[PBEsol] Sn3IrMn2Sc3 (Amm2): formation energy = -0.47 eV per atom
[LDA] Bi2Ge3O9 (P63/m) (remark: doubtful: it includes the strain energy of another functional's geometry): formation energy = -1.83 eV per atom
[r2SCAN+SOC] Ga4Pt3Sr (P4/mmm): formation energy = -0.77 eV per atom
[vdW-DF2] BNbO4 (F-43m) (remark: doubtful: it includes the strain energy of another functional's geometry): formation energy = -2.75 eV per atom
[PET-OMat-S+D3(BJ) (machine-learned potential)] Ga4SeS3 (C2/m), free-standing 2D crystal, 1 layer: formation energy = -0.62 eV per atom
[r2SCAN+rVV10] NiScC2 (P4/nmm): formation energy = -0.44 eV per atom
[HSE06] Ga2In3As2Sb3 (R3m) (remark: doubtful: it includes the strain energy of another functional's geometry): formation energy = -0.28 eV per atom
[LAK] Ga3In5P4As4 (Cm) (remark: doubtful: it includes the strain energy of another functional's geometry): formation energy = -0.44 eV per atom
[PBEsol] Ga2Cu3NiHf2 (P3m1): formation energy = -0.40 eV per atom
[HSE06] Zn6AuCuIr4 (C2/m): formation energy = -0.27 eV per atom
[optB86b-vdW] Sn2ZnO3 (Pmmn), sheet, 1 layer (remark: doubtful: it includes the strain energy of another functional's geometry): formation energy = -1.27 eV per atom
[PBEsol] Gd2B3C2 (Cmmm): formation energy = -0.53 eV per atom
[LDA] NaHS (Pmc21): formation energy = -0.77 eV per atom; vs experiment: NaHS (R-3m): formation enthalpy -238.9 kJ/mol, or -0.8253 eV/atom (298.15 K)
[r²SCAN] BaCa3Au2O4Cl2 (Pm): formation energy = -2.32 eV per atom
[MS-PBEl] GaBa6Sb2 (P-62m) (remark: doubtful: it includes the strain energy of another functional's geometry): formation energy = -0.68 eV per atom
[PET-OMat-S (machine-learned potential)] ZrTiCoPd (P4mm): formation energy = -0.48 eV per atom